{"compound": "Cu4Zn3Ga2", "space_group": "R-3m", "method": "r²SCAN", "field gradient Vzz (Ga) [×10²¹ V/m²]": -5.74, "field gradient's asymmetry (Ga)": 0.00, "quadrupole coupling size (Ga) [MHz]": 23.7, "highest NQR line (Ga) [MHz]": 11.9}
{"compound": "rhombohedral YAgAu4Al2", "space_group": "R-3m", "method": "r²SCAN", "field gradient Vzz (Ag) [×10²¹ V/m²]": 0.98, "field gradient's asymmetry (Ag)": 0.00, "field gradient Vzz (Al) [×10²¹ V/m²]": 2.38, "field gradient's asymmetry (Al)": 0.00, "quadrupole coupling size (Al) [MHz]": 8.43, "highest NQR line (Al) [MHz]": 2.53}
{"compound": "Ta3V2W3", "space_group": "Immm", "method": "r²SCAN", "field gradient Vzz (V) [×10²¹ V/m²]": -1.38, "field gradient's asymmetry (V)": 0.78, "quadrupole coupling size (V) [MHz]": 1.74, "highest NQR line (V) [MHz]": 0.349}
{"compound": "Mn6FePt", "space_group": "P4/mmm", "method": "r²SCAN", "field gradient Vzz (Fe) [×10²¹ V/m²]": 4.94, "field gradient's asymmetry (Fe)": 0.00}
{"compound": "YAu4Sn", "space_group": "P6/mmm", "method": "r²SCAN", "field gradient Vzz (Y) [×10²¹ V/m²]": -2.07, "field gradient's asymmetry (Y)": 0.00, "field gradient Vzz (Sn) [×10²¹ V/m²]": -23.6, "field gradient's asymmetry (Sn)": 0.00}
{"compound": "orthorhombic Tl4Se2S", "space_group": "Cmcm", "method": "r²SCAN+rVV10", "field gradient Vzz (Se) [×10²¹ V/m²]": 24.6, "field gradient's asymmetry (Se)": 0.32, "field gradient Vzz (S) [×10²¹ V/m²]": -10.5, "field gradient's asymmetry (S)": 0.95, "quadrupole coupling size (S) [MHz]": 17.5, "highest NQR line (S) [MHz]": 10.0}
{"compound": "tetragonal YZr4Ir5", "space_group": "P4/mmm", "method": "r²SCAN", "field gradient Vzz (Y) [×10²¹ V/m²]": -6.35, "field gradient's asymmetry (Y)": 0.00}
{"compound": "Ba2In3Sn", "space_group": "Cm", "method": "r²SCAN", "field gradient Vzz (Sn) [×10²¹ V/m²]": -5.36, "field gradient's asymmetry (Sn)": 0.70}
{"compound": "monoclinic KGeBr3", "space_group": "P2_1/m", "method": "r²SCAN+rVV10", "field gradient Vzz (K) [×10²¹ V/m²]": -0.69, "field gradient's asymmetry (K)": 0.15, "quadrupole coupling size (K) [MHz]": 1.00, "highest NQR line (K) [MHz]": 0.503, "field gradient Vzz (Ge) [×10²¹ V/m²]": -8.40, "field gradient's asymmetry (Ge)": 0.08}
{"compound": "monoclinic Sr2ZnO3", "space_group": "C2/c", "method": "r²SCAN", "field gradient Vzz (Zn) [×10²¹ V/m²]": 3.85, "field gradient's asymmetry (Zn)": 0.99, "quadrupole coupling size (Zn) [MHz]": 11.4, "highest NQR line (Zn) [MHz]": 3.01}
{"compound": "monoclinic Ti2RhPt6", "space_group": "C2/m", "method": "r²SCAN", "field gradient Vzz (Ti) [×10²¹ V/m²]": 1.21, "field gradient's asymmetry (Ti)": 0.12, "quadrupole coupling size (Ti) [MHz]": 7.25, "highest NQR line (Ti) [MHz]": 1.55, "field gradient Vzz (Rh) [×10²¹ V/m²]": -5.91, "field gradient's asymmetry (Rh)": 0.07}
{"compound": "WMoSn", "space_group": "I4/mmm", "method": "r²SCAN", "field gradient Vzz (Sn) [×10²¹ V/m²]": -6.69, "field gradient's asymmetry (Sn)": 0.00}